First-principles data

When hexagonal NaNbO₂ (sodium niobium oxide) (P6₃/mmc, hexagonal) is calculated with r2SCAN+rVV10, quasi-harmonic to first order, the mean linear thermal expansion coefficient at 300 K from r2SCAN is 8.9 10⁻⁶/K, the mean αL (r²SCAN, 300–1000 K) is 10.5 10⁻⁶/K, the mode-averaged Grüneisen parameter at 300 K calculated with the r²SCAN functional is 1.43, the thermal pressure coefficient αK_T at 300 K calculated with r²SCAN is 4.19 MPa/K, the αa (300 K, r2SCAN) is 6.5 10⁻⁶/K and the linear thermal expansion coefficient along the b axis at 300 K (r2SCAN) is 6.5 10⁻⁶/K. We ran r2SCAN, quasi-harmonic to first order on cubic Pt₂Sc₂O₇ (platinum scandium oxide) (Fd3̄m, cubic) and found that its mean linear thermal expansion coefficient at 300 K from r2SCAN is 7.3 10⁻⁶/K, its mean αL (r²SCAN, 300–1000 K) is 8.8 10⁻⁶/K, its mode-averaged Grüneisen parameter at 300 K calculated with the r²SCAN functional is 1.75 and its thermal pressure coefficient αK_T at 300 K calculated with r²SCAN is 4.83 MPa/K. When tetragonal CaCo₂Si₂ (calcium cobalt silicide) (I4/mmm, tetragonal) is calculated with r2SCAN, quasi-harmonic to first order, the mean linear thermal expansion coefficient at 300 K from r2SCAN is 9.9 10⁻⁶/K, the mean αL (r²SCAN, 300–1000 K) is 10.9 10⁻⁶/K, the mode-averaged Grüneisen parameter at 300 K calculated with the r²SCAN functional is 1.38 and the thermal pressure coefficient αK_T at 300 K calculated with r²SCAN is 3.36 MPa/K. We ran r2SCAN, quasi-harmonic to first order on CaMgSi (P4/nmm) and found that its mean linear thermal expansion coefficient at 300 K from r2SCAN is 15.1 10⁻⁶/K, its mean αL (r²SCAN, 300–1000 K) is 16.0 10⁻⁶/K, its mode-averaged Grüneisen parameter at 300 K calculated with the r²SCAN functional is 1.41, its thermal pressure coefficient αK_T at 300 K calculated with r²SCAN is 2.29 MPa/K, its αa (300 K, r2SCAN) is 16.4 10⁻⁶/K and its linear thermal expansion coefficient along the b axis at 300 K (r2SCAN) is 16.4 10⁻⁶/K. We ran r2SCAN, quasi-harmonic to first order on BaGdZn2Ge2 (P63/mmc) and found that its mean linear thermal expansion coefficient at 300 K from r2SCAN is 12.7 10⁻⁶/K, its mean αL (r²SCAN, 300–1000 K) is 13.0 10⁻⁶/K, its mode-averaged Grüneisen parameter at 300 K calculated with the r²SCAN functional is 1.38 and its thermal pressure coefficient αK_T at 300 K calculated with r²SCAN is 2.30 MPa/K. When tetragonal Pd₅PbAs (palladium lead arsenide) (P4/mmm, tetragonal) is calculated with r2SCAN, quasi-harmonic to first order, the mean linear thermal expansion coefficient at 300 K from r2SCAN is 14.1 10⁻⁶/K, the mean αL (r²SCAN, 300–1000 K) is 14.4 10⁻⁶/K, the mode-averaged Grüneisen parameter at 300 K calculated with the r²SCAN functional is 2.51 and the thermal pressure coefficient αK_T at 300 K calculated with r²SCAN is 6.04 MPa/K. We ran r2SCAN, quasi-harmonic to first order on tetragonal AgZn₂AlS₄ (silver zinc aluminum sulfide) (I4̄2m, tetragonal) and found that its mean linear thermal expansion coefficient at 300 K from r2SCAN is 6.9 10⁻⁶/K, its mean αL (r²SCAN, 300–1000 K) is 7.8 10⁻⁶/K, its mode-averaged Grüneisen parameter at 300 K calculated with the r²SCAN functional is 0.85 and its thermal pressure coefficient αK_T at 300 K calculated with r²SCAN is 1.53 MPa/K. When tetragonal Fe₇Ga intermetallic (I4/mmm, tetragonal) is calculated with r2SCAN, quasi-harmonic to first order, the mean linear thermal expansion coefficient at 300 K from r2SCAN is 12.8 10⁻⁶/K, the mean αL (r²SCAN, 300–1000 K) is 13.9 10⁻⁶/K, the mode-averaged Grüneisen parameter at 300 K calculated with the r²SCAN functional is 1.92 and the thermal pressure coefficient αK_T at 300 K calculated with r²SCAN is 6.17 MPa/K.